{"compound": "Li2SrSe2", "space_group": "P-3m1", "method": "r2SCAN+rVV10", "average electron effective mass [mₑ]": 0.62}